Relaxed structures from a DFT study of the reaction O-H* + Ti(C5Me5)(OMe)3 → O-Ti(C5Me5)(OMe)2* + MeOH (first ligand exchange) on hydroxylated α-Al2O3(0001), with 15.3 bridging OH per nm²

They can include metastable forms, forms that only their symmetry keeps from distorting, and reference structures, such as a clean host or a free molecule. Many lattices were held, and may come from another functional. Learned potentials proposed many of the starting structures, and made any amorphous part.

A free molecule (13 C, 24 H, 3 O and 1 Ti atoms), relaxed in r2SCAN+rVV10:
41
pbc="F F F"
Ti -0.54 -0.45 0.345
C 1.686 1.816 1.652
C 1.262 1.148 0.391
C 0.262 1.644 -0.492
C -0.509 2.902 -0.264
C 0.16 0.747 -1.587
C -0.707 0.87 -2.795
C 1.079 -0.319 -1.366
C 1.279 -1.464 -2.304
C 1.766 -0.065 -0.145
C 2.837 -0.905 0.47
H 2.199 2.761 1.438
H 2.37 1.19 2.228
H 0.822 2.034 2.286
H -0.95 2.917 0.738
H -1.318 3.022 -0.986
H 0.142 3.78 -0.344
H -1.417 0.041 -2.878
H -0.097 0.87 -3.705
H -1.28 1.799 -2.787
H 0.334 -1.947 -2.571
H 1.74 -1.125 -3.239
H 1.933 -2.227 -1.879
H 3.821 -0.44 0.345
H 2.883 -1.896 0.015
H 2.68 -1.043 1.543
C -3.23 0.594 -0.418
O -2.249 -0.396 -0.308
H -3.087 1.203 -1.32
H -3.217 1.266 0.453
H -4.22 0.126 -0.479
C 0.44 -3.406 0.724
O -0.273 -2.213 0.635
H 0.931 -3.648 -0.228
H -0.243 -4.228 0.971
H 1.209 -3.352 1.504
C -1.733 -0.345 2.899
O -0.82 0.283 2.025
H -2.678 -0.592 2.394
H -1.953 0.328 3.736
H -1.315 -1.277 3.302

A slab (49 Al, 13 C, 45 H, 87 O and 1 Ti atoms), relaxed in r2SCAN+rVV10 with the first 35 atoms held:
195
Lattice="12.5758 0 0 -6.2879 10.891 0 0 0 27.5" pbc="T T F"
Al 0.001 0 6
Al 8.085 1.556 6
Al 3.594 3.112 6
Al -0.897 4.668 6
Al 7.187 6.224 6
Al 2.696 7.78 6
Al -1.796 9.335 6
O 11.002 0.59 6.137
O 1.299 1.069 6.137
O 3.871 1.453 6.137
O 6.511 2.146 6.137
O 9.383 2.625 6.137
O -0.621 3.009 6.137
O 2.019 3.702 6.137
O 4.892 4.181 6.137
O 7.464 4.565 6.137
O -2.472 5.258 6.137
O 0.401 5.737 6.137
O 2.972 6.121 6.137
O 5.612 6.814 6.137
O -4.091 7.293 6.137
O -1.519 7.677 6.137
O 1.121 8.369 6.137
O 3.994 8.848 6.137
O 6.565 9.233 6.137
O -3.37 9.925 6.137
O -0.498 10.404 6.137
O 2.074 10.788 6.137
Al 5.39 1.038 7.002
Al 0.899 2.594 7.002
Al 8.984 4.149 7.002
Al 4.492 5.705 7.002
Al 0.001 7.261 7.002
Al -4.49 8.817 7.002
Al 3.594 10.373 7.002
Al 2.696 0.518 7.278
Al 10.78 2.075 7.279
Al 6.288 3.631 7.279
Al 1.798 5.188 7.279
Al -2.694 6.742 7.28
Al 5.389 8.299 7.28
Al 0.9 9.854 7.279
O 4.278 0.063 8.279
O 6.788 0.56 8.278
O 9.598 0.934 8.277
O -0.215 1.622 8.28
O 2.296 2.113 8.274
O 5.106 2.486 8.276
O 7.866 3.181 8.283
O 10.379 3.672 8.277
O 0.615 4.043 8.277
O 3.376 4.733 8.275
O 5.888 5.227 8.278
O 8.697 5.599 8.282
O -1.113 6.289 8.279
O 1.4 6.782 8.279
O 4.208 7.154 8.278
O 6.972 7.847 8.278
O -3.091 8.337 8.276
O -0.279 8.709 8.279
O 2.478 9.403 8.28
O 4.991 9.896 8.276
O -4.771 10.267 8.278
Al 3.593 3.111 9.141
Al -0.898 4.666 9.148
Al -1.79 9.329 9.149
Al 8.086 1.556 9.151
Al 7.183 6.227 9.151
Al 2.698 7.781 9.159
Al -6.286 10.889 9.152
Al 5.392 1.032 9.606
Al 0.892 2.59 9.605
Al 8.972 4.155 9.61
Al 4.491 5.707 9.605
Al 0.007 7.259 9.61
Al -4.491 8.818 9.604
Al 3.591 10.377 9.609
O 8.36 0.129 10.459
O 11.188 0.485 10.464
O 1.114 0.963 10.463
O 3.867 1.661 10.454
O 6.685 2.036 10.47
O 9.191 2.526 10.462
O -0.625 3.234 10.459
O 2.198 3.576 10.462
O 4.693 4.07 10.455
O 7.448 4.796 10.474
O -2.29 5.147 10.466
O 0.217 5.631 10.465
O 2.977 6.329 10.467
O 5.797 6.713 10.462
O 8.305 7.187 10.459
O -1.514 7.897 10.461
O 1.314 8.243 10.474
O 3.804 8.745 10.456
O 6.569 9.466 10.453
O -3.177 9.803 10.464
O -0.676 10.293 10.464
Al 2.696 0.494 11.375
Al 10.776 2.077 11.384
Al 6.265 3.633 11.391
Al 1.804 5.174 11.387
Al -2.69 6.741 11.384
Al 5.394 8.33 11.383
Al 0.918 9.847 11.383
Al -0.015 0.032 11.727
Al 8.053 1.591 11.718
Al 3.56 3.08 11.697
Al -0.919 4.688 11.711
Al 7.172 6.259 11.714
Al 2.701 7.777 11.736
Al -1.8 9.349 11.717
O 6.946 0.443 12.613
O 9.594 1.12 12.565
O -0.422 1.553 12.628
O 2.448 1.955 12.608
O 5.1 2.683 12.58
O 7.648 3.132 12.602
O -2.043 3.56 12.606
H 8.394 3.758 12.621
O 0.616 4.216 12.567
O 3.146 4.571 12.638
O 5.955 5.184 12.591
O 8.699 5.767 12.568
O -1.315 6.207 12.627
O 1.613 6.632 12.646
H -0.566 6.829 12.647
O 4.255 7.45 12.612
O 6.784 7.784 12.607
O -2.927 8.218 12.608
H 7.533 8.404 12.635
O -0.26 8.869 12.566
O 2.285 9.32 12.61
O 5.129 9.812 12.579
H 3.054 9.918 12.632
O -4.762 10.419 12.557
O -2.207 10.868 12.626
H 4.837 0.592 12.651
H 0.325 2.178 12.651
H 3.976 5.064 12.684
H 4.664 6.609 12.843
H 7.371 0.147 13.424
H 2.897 1.641 13.399
H -1.629 3.268 13.423
H 0.752 4.581 13.443
H 2.073 6.337 13.445
H -2.515 7.922 13.425
H 5.402 9.434 13.419
H 9.768 1.375 13.471
H 5.157 3.046 13.477
H 6.14 4.911 13.5
H 8.852 6.037 13.474
H -0.093 9.144 13.468
H -4.595 10.676 13.464
H 1.705 3.146 14.636
H 3.394 8.146 14.728
H 7.178 3.098 14.799
O 5.329 3.932 15.134
H 4.059 1.6 15.279
O 3.297 6.17 15.265
H 5.769 7.022 15.41
H 0.491 4.06 15.549
C 2.994 7.526 15.536
C 6.457 3.21 15.616
C 1.236 3.262 15.619
H 1.908 7.674 15.571
H 0.69 2.33 15.815
H 6.16 2.211 15.956
H 7.132 6.084 16.05
H 2.746 0.836 16.177
Ti 4.125 4.861 16.231
C 3.655 1.438 16.286
C 6.244 6.666 16.335
H 6.921 3.735 16.46
H 3.427 7.837 16.496
C 2.225 3.541 16.701
H 0.706 5.88 16.734
H 4.383 0.833 16.832
H 6.573 7.537 16.913
C 3.349 2.715 17
O 5.372 5.883 17.135
C 2.211 4.625 17.619
C 1.172 5.693 17.704
C 4.042 3.303 18.088
H 1.59 6.64 18.056
H 5.666 1.907 18.309
H 0.378 5.408 18.403
C 3.344 4.488 18.465
C 5.261 2.8 18.786
H 6.052 3.557 18.806
C 3.741 5.378 19.591
H 4.811 5.599 19.554
H 3.205 6.329 19.561
H 5.032 2.547 19.828
H 3.524 4.905 20.556

A slab (49 Al, 13 C, 45 H, 87 O and 1 Ti atoms), relaxed in r2SCAN+rVV10 with the first 35 atoms held:
195
Lattice="12.5758 0 0 -6.2879 10.891 0 0 0 27.5" pbc="T T F"
Al 0.001 0 6
Al 8.085 1.556 6
Al 3.594 3.112 6
Al -0.897 4.668 6
Al 7.187 6.224 6
Al 2.696 7.78 6
Al -1.796 9.335 6
O 11.002 0.59 6.137
O 1.299 1.069 6.137
O 3.871 1.453 6.137
O 6.511 2.146 6.137
O 9.383 2.625 6.137
O -0.621 3.009 6.137
O 2.019 3.702 6.137
O 4.892 4.181 6.137
O 7.464 4.565 6.137
O -2.472 5.258 6.137
O 0.401 5.737 6.137
O 2.972 6.121 6.137
O 5.612 6.814 6.137
O -4.091 7.293 6.137
O -1.519 7.677 6.137
O 1.121 8.369 6.137
O 3.994 8.848 6.137
O 6.565 9.233 6.137
O -3.37 9.925 6.137
O -0.498 10.404 6.137
O 2.074 10.788 6.137
Al 5.39 1.038 7.002
Al 0.899 2.594 7.002
Al 8.984 4.149 7.002
Al 4.492 5.705 7.002
Al 0.001 7.261 7.002
Al -4.49 8.817 7.002
Al 3.594 10.373 7.002
Al 2.696 0.519 7.282
Al 10.78 2.073 7.28
Al 6.289 3.629 7.28
Al 1.8 5.186 7.28
Al -2.696 6.743 7.276
Al 5.391 8.299 7.279
Al 0.899 9.856 7.277
O 4.276 0.069 8.277
O 6.789 0.558 8.276
O 9.598 0.93 8.279
O -0.216 1.624 8.278
O 2.295 2.125 8.295
O 5.109 2.491 8.283
O 7.872 3.176 8.277
O 10.38 3.669 8.275
O 0.62 4.046 8.289
O 3.377 4.726 8.285
O 5.885 5.218 8.279
O 8.699 5.597 8.274
O -1.116 6.291 8.273
O 1.399 6.782 8.279
O 4.204 7.15 8.275
O 6.975 7.845 8.27
O -3.09 8.338 8.272
O -0.281 8.71 8.277
O 2.476 9.402 8.275
O 4.991 9.895 8.274
O -4.772 10.268 8.274
Al -0.905 4.668 9.141
Al 7.186 6.221 9.145
Al 2.697 7.782 9.143
Al -1.797 9.336 9.146
Al 8.085 1.554 9.155
Al 3.605 3.109 9.174
Al -6.285 10.89 9.151
Al 5.394 1.038 9.612
Al 0.899 2.594 9.615
Al 8.973 4.144 9.608
Al 4.495 5.698 9.609
Al -0.005 7.275 9.597
Al -4.492 8.813 9.602
Al 3.592 10.372 9.605
O 0.187 5.644 10.445
O 5.811 6.712 10.427
O 3.804 8.734 10.443
O 6.564 9.455 10.446
O 8.363 0.114 10.464
O 11.188 0.473 10.467
O 1.108 0.957 10.455
O 3.871 1.677 10.461
O 6.701 2.04 10.456
O 9.199 2.515 10.465
O -0.623 3.234 10.462
O 2.21 3.614 10.526
O 4.669 4.078 10.503
O 7.46 4.785 10.457
O -2.294 5.142 10.461
O 2.967 6.3 10.464
O 8.31 7.183 10.452
O -1.517 7.897 10.458
O 1.316 8.241 10.473
O -3.177 9.803 10.451
O -0.679 10.287 10.451
Al 1.724 5.207 11.334
Al 2.7 0.497 11.361
Al 10.781 2.063 11.385
Al 6.284 3.632 11.398
Al -2.691 6.743 11.381
Al 5.404 8.293 11.374
Al 0.907 9.842 11.383
Al 12.557 0.002 11.725
Al 8.061 1.574 11.728
Al -0.946 4.681 11.709
Al 7.183 6.241 11.708
Al 2.724 7.758 11.707
Al -1.798 9.347 11.714
Al 3.573 3.119 11.782
O 2.416 1.944 12.548
O 0.614 4.235 12.539
O 5.996 5.149 12.5
O 4.268 7.362 12.549
O -4.758 10.394 12.529
O 6.926 0.431 12.557
H 4.817 0.606 12.625
O 9.61 1.095 12.565
O -0.408 1.536 12.625
H 0.359 2.138 12.605
O 5.138 2.625 12.57
O 7.652 3.094 12.631
O -2.047 3.545 12.606
O 8.718 5.76 12.556
O -1.314 6.206 12.623
H 4.527 6.428 12.61
O 1.648 6.6 12.607
H -0.572 6.835 12.647
O 6.795 7.768 12.6
O -2.926 8.219 12.605
H 7.548 8.384 12.61
O -0.259 8.873 12.579
O 2.328 9.3 12.617
O 5.127 9.769 12.585
H 3.097 9.905 12.596
O -2.213 10.866 12.614
H 8.388 3.731 12.664
O 3.189 4.378 13.105
H 2.741 1.674 13.409
H -1.652 3.275 13.44
H 0.742 4.592 13.419
H 5.902 4.972 13.45
H -2.524 7.925 13.427
H 5.428 9.373 13.408
H -4.546 10.569 13.446
H 7.053 0.183 13.48
H 9.772 1.351 13.473
H 5.348 2.926 13.461
H 8.849 6.026 13.467
H 2.071 6.458 13.473
H -0.152 9.17 13.489
H 1.754 9.529 14.163
H 1.26 1.186 14.771
H -0.061 2.946 14.758
Ti 3.456 4.555 14.868
H 3.54 8.351 14.871
O 1.194 9.807 14.941
H 2.959 0.675 14.999
O 5.311 4.463 14.962
O 3.133 6.355 14.989
H 7.291 3.979 15.135
H 8.275 0.84 15.192
H -0.263 4.635 15.28
H 4.882 7.35 15.445
C 2.106 1.185 15.465
C 3.793 7.485 15.491
C 0.089 3.643 15.586
C 6.504 4.488 15.706
C 1.895 10.765 15.713
C 2.434 2.567 15.935
H 6.813 5.527 15.882
H 5.345 1.842 15.999
C 1.514 3.651 16.039
H 2.901 10.418 15.982
H 1.816 0.57 16.327
H -0.564 3.323 16.409
H 1.154 6.518 16.496
H 3.491 7.684 16.529
H 7.619 0.044 16.633
C 3.582 2.891 16.702
H 6.39 3.995 16.675
C 4.732 1.956 16.9
C 2.083 4.62 16.909
H 4.369 0.957 17.164
C 3.363 4.163 17.308
C 1.397 5.87 17.344
H 5.39 2.286 17.706
H 4.815 5.728 17.71
H 0.46 5.635 17.862
H 2.018 6.45 18.03
C 4.296 4.904 18.213
H 5.061 4.243 18.626
H 3.751 5.337 19.057

A slab (49 Al, 13 C, 45 H, 87 O and 1 Ti atoms), relaxed in r2SCAN+rVV10 with the first 35 atoms held:
195
Lattice="12.5758 0 0 -6.2879 10.891 0 0 0 27.5" pbc="T T F"
Al 0.001 0 6
Al 8.085 1.556 6
Al 3.594 3.112 6
Al -0.897 4.668 6
Al 7.187 6.224 6
Al 2.696 7.78 6
Al -1.796 9.335 6
O 11.002 0.59 6.137
O 1.299 1.069 6.137
O 3.871 1.453 6.137
O 6.511 2.146 6.137
O 9.383 2.625 6.137
O -0.621 3.009 6.137
O 2.019 3.702 6.137
O 4.892 4.181 6.137
O 7.464 4.565 6.137
O -2.472 5.258 6.137
O 0.401 5.737 6.137
O 2.972 6.121 6.137
O 5.612 6.814 6.137
O -4.091 7.293 6.137
O -1.519 7.677 6.137
O 1.121 8.369 6.137
O 3.994 8.848 6.137
O 6.565 9.233 6.137
O -3.37 9.925 6.137
O -0.498 10.404 6.137
O 2.074 10.789 6.137
Al 5.391 1.038 7.002
Al 0.899 2.594 7.002
Al 8.984 4.149 7.002
Al 4.492 5.705 7.002
Al 0.001 7.261 7.002
Al -4.491 8.817 7.002
Al 3.594 10.373 7.002
Al 2.696 0.519 7.279
Al 10.78 2.075 7.279
Al 6.288 3.631 7.279
Al 1.797 5.187 7.279
Al -2.694 6.743 7.278
Al 5.39 8.299 7.279
Al 0.899 9.854 7.279
O 4.275 0.066 8.28
O 6.788 0.559 8.278
O 9.6 0.932 8.278
O -0.215 1.622 8.28
O 2.297 2.115 8.278
O 5.108 2.487 8.277
O 7.869 3.178 8.28
O 10.381 3.67 8.277
O 0.616 4.042 8.276
O 3.377 4.734 8.28
O 5.889 5.227 8.278
O 8.7 5.6 8.278
O -1.115 6.289 8.275
O 1.398 6.781 8.274
O 4.208 7.155 8.279
O 6.97 7.846 8.281
O -3.096 8.34 8.275
O -0.283 8.711 8.274
O 2.482 9.403 8.276
O 4.992 9.894 8.277
O -4.774 10.268 8.279
Al 3.596 3.111 9.15
Al -0.895 4.668 9.145
Al 7.187 6.222 9.148
Al -1.795 9.331 9.15
Al 8.087 1.553 9.152
Al 2.693 7.78 9.15
Al -6.286 10.89 9.15
Al 5.389 1.036 9.608
Al 0.899 2.595 9.607
Al 8.98 4.148 9.605
Al 4.484 5.708 9.609
Al 0 7.263 9.608
Al -4.493 8.819 9.607
Al 3.591 10.371 9.607
O -1.533 7.894 10.444
O 1.315 8.266 10.444
O 8.362 0.122 10.461
O 11.189 0.476 10.467
O 1.112 0.964 10.465
O 3.87 1.68 10.46
O 6.696 2.034 10.466
O 9.195 2.519 10.462
O -0.62 3.23 10.46
O 2.199 3.59 10.472
O 4.706 4.076 10.461
O 7.464 4.79 10.463
O -2.292 5.141 10.466
O 0.209 5.625 10.454
O 2.967 6.345 10.465
O 5.796 6.7 10.468
O 8.297 7.19 10.466
O 3.81 8.744 10.464
O 6.565 9.457 10.464
O -3.188 9.811 10.47
O -0.689 10.295 10.461
Al 2.699 0.519 11.379
Al 10.78 2.069 11.376
Al 6.29 3.629 11.38
Al 1.791 5.189 11.403
Al -2.692 6.741 11.377
Al 5.39 8.297 11.384
Al 0.9 9.852 11.388
Al 12.557 0.02 11.719
Al 8.064 1.572 11.722
Al 3.571 3.138 11.715
Al -0.917 4.676 11.706
Al 7.164 6.243 11.714
Al 2.672 7.798 11.717
Al -1.815 9.352 11.72
O -0.267 8.901 12.516
O 6.933 0.45 12.595
H 4.839 0.592 12.626
O 9.609 1.096 12.562
O -0.42 1.542 12.629
O 2.455 2 12.612
O 5.113 2.661 12.564
O 7.666 3.098 12.628
O -2.043 3.545 12.598
H 8.423 3.711 12.648
O 0.609 4.234 12.6
O 3.17 4.658 12.613
O 6.05 5.108 12.613
H 3.904 5.297 12.645
O 8.706 5.777 12.578
O -1.31 6.207 12.61
O 1.51 6.689 12.559
H -0.534 6.796 12.576
O 4.214 7.322 12.564
O 6.768 7.765 12.629
O -2.914 8.214 12.634
H 7.519 8.385 12.645
O 2.274 9.319 12.627
O 5.151 9.775 12.614
O -4.764 10.435 12.568
O -2.217 10.883 12.622
H 0.334 2.159 12.655
H 3.026 9.936 12.651
H 7.274 0.112 13.427
H 2.89 1.692 13.413
H -1.608 3.237 13.398
H 6.482 4.807 13.418
H -2.443 7.934 13.427
H -0.06 8.698 13.434
H 5.571 9.474 13.424
H 9.772 1.371 13.465
H 5.285 2.941 13.464
H 0.728 4.591 13.488
H 8.823 6.14 13.457
H 1.625 6.491 13.497
H 4.354 7.603 13.469
H -4.602 10.723 13.467
H -1.905 5.232 14.589
H -1.141 10.2 14.788
H 2.821 4.577 14.95
O 1.241 5.847 15.3
O -0.437 8.326 15.271
H -1.68 3.745 15.517
H -3.27 7.274 15.516
H 9.38 4.636 15.637
C -2.108 4.75 15.554
H 3.267 6.171 15.599
C -0.574 9.7 15.583
C 2.528 5.36 15.655
H 0.417 10.166 15.672
Ti 0.268 7.02 16.373
H 0.503 3.522 16.458
H -1.098 9.844 16.537
C -3.116 7.551 16.562
H -2.957 8.631 16.585
H 2.533 4.963 16.678
C -1.549 5.509 16.71
H -4.052 7.342 17.094
O 1.609 7.936 17.147
C -1.984 6.786 17.159
C 0.185 3.751 17.479
C -0.497 5.074 17.562
H 3.168 9.155 17.643
H -0.491 2.949 17.798
H 1.065 3.709 18.125
C 2.493 8.426 18.105
C -1.179 7.158 18.267
C -0.257 6.096 18.514
H 3.098 7.616 18.531
H -2.082 9.06 18.677
H 1.961 8.923 18.927
C -1.298 8.412 19.072
H -0.369 8.992 19.087
H 1.705 5.669 19.311
C 0.728 6.037 19.635
H 0.877 7.019 20.086
H -1.554 8.188 20.113
H 0.377 5.363 20.426

A slab (49 Al, 13 C, 45 H, 87 O and 1 Ti atoms), relaxed in r2SCAN+rVV10 with the first 35 atoms held:
195
Lattice="12.5758 0 0 -6.2879 10.891 0 0 0 27.5" pbc="T T F"
Al 0.001 0 6
Al 8.085 1.556 6
Al 3.594 3.112 6
Al -0.897 4.668 6
Al 7.187 6.224 6
Al 2.696 7.78 6
Al -1.796 9.335 6
O 11.002 0.59 6.137
O 1.299 1.069 6.137
O 3.871 1.453 6.137
O 6.511 2.146 6.137
O 9.383 2.625 6.137
O -0.621 3.009 6.137
O 2.019 3.702 6.137
O 4.892 4.181 6.137
O 7.464 4.565 6.137
O -2.472 5.258 6.137
O 0.401 5.737 6.137
O 2.972 6.121 6.137
O 5.612 6.814 6.137
O -4.091 7.293 6.137
O -1.519 7.677 6.137
O 1.121 8.369 6.137
O 3.994 8.848 6.137
O 6.565 9.233 6.137
O -3.37 9.925 6.137
O -0.498 10.404 6.137
O 2.074 10.789 6.137
Al 5.391 1.038 7.002
Al 0.899 2.594 7.002
Al 8.984 4.149 7.002
Al 4.492 5.705 7.002
Al 0.001 7.261 7.002
Al -4.491 8.817 7.002
Al 3.594 10.373 7.002
Al 2.695 0.519 7.279
Al 10.78 2.075 7.279
Al 6.289 3.631 7.278
Al 1.798 5.187 7.28
Al -2.694 6.742 7.278
Al 5.389 8.298 7.28
Al 0.9 9.854 7.279
O 4.275 0.067 8.277
O 6.789 0.559 8.275
O 9.6 0.932 8.278
O -0.215 1.622 8.281
O 2.295 2.115 8.277
O 5.108 2.488 8.277
O 7.871 3.178 8.278
O 10.382 3.671 8.277
O 0.617 4.043 8.278
O 3.377 4.733 8.279
O 5.889 5.226 8.276
O 8.7 5.599 8.277
O -1.115 6.29 8.278
O 1.396 6.783 8.275
O 4.208 7.155 8.278
O 6.971 7.847 8.279
O -3.094 8.339 8.276
O -0.283 8.712 8.276
O 2.48 9.401 8.28
O 4.991 9.893 8.279
O -4.775 10.267 8.279
Al 8.089 1.553 9.148
Al 3.593 3.111 9.149
Al -0.894 4.668 9.149
Al 7.185 6.223 9.146
Al -1.794 9.334 9.145
Al 2.695 7.776 9.156
Al -6.288 10.89 9.154
Al 5.389 1.04 9.604
Al 0.897 2.595 9.609
Al 8.983 4.15 9.604
Al 4.486 5.709 9.61
Al 0.001 7.261 9.607
Al -4.498 8.818 9.607
Al 3.593 10.367 9.61
O 8.363 0.122 10.461
O 11.187 0.478 10.467
O 1.111 0.965 10.466
O 3.867 1.676 10.454
O 6.702 2.033 10.458
O 9.198 2.521 10.463
O -0.622 3.232 10.463
O 2.202 3.587 10.473
O 4.705 4.075 10.461
O 7.465 4.789 10.458
O -2.288 5.145 10.465
O 0.21 5.629 10.459
O 2.962 6.339 10.455
O 5.801 6.7 10.462
O 8.301 7.187 10.458
O -1.52 7.902 10.458
O 1.304 8.26 10.461
O 3.803 8.737 10.468
O 6.562 9.457 10.465
O -3.187 9.813 10.463
O -0.686 10.303 10.459
Al 2.695 0.519 11.377
Al 10.782 2.073 11.383
Al 6.292 3.631 11.373
Al 1.798 5.187 11.399
Al -2.692 6.741 11.376
Al 5.383 8.294 11.4
Al 0.901 9.851 11.376
Al 12.554 0.017 11.724
Al 8.064 1.576 11.714
Al 3.578 3.131 11.716
Al -0.919 4.687 11.713
Al 7.168 6.243 11.708
Al 2.673 7.789 11.732
Al -1.821 9.356 11.708
O 5.13 2.639 12.531
O 6.947 0.442 12.615
H 4.83 0.6 12.623
O 9.604 1.106 12.567
O -0.421 1.542 12.631
O 2.462 1.994 12.615
O 7.66 3.098 12.626
O -2.04 3.555 12.611
H 8.416 3.713 12.646
O 0.614 4.221 12.58
O 3.175 4.643 12.631
O 6.044 5.113 12.604
O 8.709 5.768 12.562
O -1.315 6.214 12.622
O 1.537 6.663 12.585
H -0.551 6.821 12.614
O 4.218 7.328 12.552
O 6.778 7.773 12.608
O -2.938 8.22 12.607
H 7.526 8.397 12.622
O -0.284 8.892 12.564
O 2.265 9.32 12.626
O 5.13 9.784 12.597
H 3.036 9.915 12.646
O -4.763 10.435 12.565
O -2.216 10.878 12.622
H 0.331 2.161 12.655
H 3.916 5.275 12.651
H 7.393 0.133 13.409
H 2.892 1.677 13.415
H 5.356 2.807 13.445
H -1.611 3.258 13.419
H 6.444 4.809 13.424
H -2.51 7.923 13.415
H 9.766 1.389 13.467
H 0.755 4.571 13.463
H 8.876 6.043 13.464
H 1.801 6.477 13.499
H 4.369 7.296 13.504
H -0.15 9.225 13.452
H 5.438 9.482 13.454
H -4.605 10.71 13.468
H 2.175 3.619 14.69
H 6.489 7.148 14.674
H 4.639 3.998 14.809
H -0.129 7.332 14.905
H 1.142 8.577 15.045
O 1.734 6.635 15.415
O 4.64 6.651 15.396
C 0.751 7.647 15.479
H 0.699 4.018 15.583
C 6.032 6.745 15.585
H 4.511 2.446 15.654
C 1.681 3.543 15.664
C 4.779 3.503 15.777
H 6.469 5.758 15.791
H 1.508 2.478 15.866
H 5.839 3.545 16.038
H 6.271 7.404 16.433
Ti 3.204 6.435 16.524
H 0.448 7.839 16.517
C 2.495 4.172 16.742
C 3.914 4.148 16.808
H -0.019 5.232 17.272
O 3.172 7.981 17.442
H 6.449 4.607 17.84
C 2.012 4.893 17.871
H 2.957 9.966 17.861
C 4.315 4.853 17.975
C 0.581 5.177 18.183
C 2.995 8.998 18.374
C 5.7 5.042 18.503
C 3.137 5.309 18.632
H 5.958 6.098 18.638
H 0.463 6.126 18.715
H 0.146 4.395 18.817
H 2.06 8.87 18.936
H 3.825 9.025 19.091
H 5.806 4.561 19.483
C 3.115 6.03 19.936
H 3.953 6.726 20.027
H 2.193 6.597 20.074
H 3.19 5.322 20.771
